Computed values

With HSE06, we obtain for CuAg2C3N3S3 (Cm, monoclinic) a heat of formation of 0.2 eV atom⁻¹.